With r2SCAN+U, we obtain for CuNiF6 [R-3] a formation energy relative to the convex hull of 21 meV atom⁻¹ and a theoretical density of 4.37 g/cm^3.